Within MS2, Ti4Si3Ge [P2/m] is found to have a calculated band gap of 0.00 eV.